Q: What does RPBE give for the (110) facet of tetragonal titanium orthosilicate (I4<sub>1</sub>md, tetragonal) (8.8 Å film) (remark: doubtful: it includes the strain energy of another functional's geometry)?
A: The γ<sub>surf</sub> is 0.23 J m-2.

Task: estimate the PBE result for the (11-20) facet of trigonal Se1 Sn1 Te1 (P3m1, trigonal) (6.2 Å film) (remark: doubtful: it includes the strain energy of another functional's geometry).
Answer: γ<sub>surf</sub> 0.33 J m-2

Q: What does PET-OMat-S (machine-learned potential) give for the (11-20) facet of trigonal Mg1 O2 Zn1 (P3m1, trigonal) (6.5 Å film)?
A: The γ<sub>surf</sub> is 1.12 J m-2.

Task: estimate the LDA result for the (010) facet of monoclinic Cd4 S3 Se1 (Cm, monoclinic) (6.4 Å film) (remark: doubtful: it includes the strain energy of another functional's geometry).
Answer: γ<sub>surf</sub> 0.47 J m-2

Q: What does PBEsol give for the (010) facet of orthorhombic silver copper sulfide (Cmcm, orthorhombic) (6.7 Å film)?
A: The γ<sub>surf</sub> is 0.39 J m-2.

Task: estimate the PBEsol result for the (11-20) surface of Pb2SSe (R-3m) (8.6 Å film) (remark: doubtful: it includes the strain energy of another functional's geometry).
Answer: γ<sub>surf</sub> 0.45 J m-2

Task: estimate the LDA result for the (110) facet of tetragonal Be1 O2 Zn1 (I-42d, tetragonal) (4.5 Å film) (remark: doubtful: it includes the strain energy of another functional's geometry).
Answer: γ<sub>surf</sub> 1.79 J m-2

Task: estimate the PBE result for the (001) facet of orthorhombic ditantalum boride (Pbcn, orthorhombic) (11.3 Å film) (remark: doubtful: it includes the strain energy of another functional's geometry).
Answer: γ<sub>surf</sub> 3.07 J m-2

Q: What does r²SCAN+rVV10 give for the (100) facet of tetragonal Co1 Hf1 Ni1 Si2 (P4/nmm, tetragonal) (7.4 Å film) (remark: doubtful: it includes the strain energy of another functional's geometry)?
A: The γ<sub>surf</sub> is 2.88 J m-2.

Task: estimate the LDA result for the (001) surface of MgTiO3 (C2/m) (17.8 Å film) (remark: doubtful: it includes the strain energy of another functional's geometry).
Answer: γ<sub>surf</sub> 0.94 J m-2

Q: What does PBEsol give for the (010) facet of monoclinic Mg3 Pb2 Se6 Sn1 (C2/m, monoclinic) (12.4 Å film) (remark: doubtful: it includes the strain energy of another functional's geometry)?
A: The γ<sub>surf</sub> is 0.51 J m-2.

Task: estimate the PBE result for the (100) facet of tetragonal Cd2 Se3 Zn1 (I-4m2, tetragonal) (8.5 Å film).
Answer: γ<sub>surf</sub> 0.27 J m-2

Task: estimate the CHGNet 0.3.0 (machine-learned potential) result for the (100) facet of orthorhombic Cd1 Pt2 Sr2 (Immm, orthorhombic) (9.1 Å film).
Answer: γ<sub>surf</sub> 0.52 J m-2

Task: estimate the PBE result for the (10-11) facet of rhombohedral O6 Te1 Y2 (R-3, rhombohedral) (4.9 Å film) (remark: doubtful: it includes the strain energy of another functional's geometry).
Answer: γ<sub>surf</sub> 0.72 J m-2

Task: estimate the r2SCAN result for the (10-10) surface of MgIn5 (P-62m) (20.2 Å film) (remark: doubtful: it includes the strain energy of another functional's geometry).
Answer: γ<sub>surf</sub> 0.37 J m-2

Task: estimate the r2SCAN result for the (100) facet of monoclinic Co1 Fe4 (C2/m, monoclinic) (6.9 Å film) (remark: doubtful: it includes the strain energy of another functional's geometry).
Answer: γ<sub>surf</sub> 3.42 J m-2